Computed values

Zr₂SnPtS₈ (space group P3m1), at the lattice parameters of Zr₂SnPtSe₈; TM; theoretical band gap: 0.8 eV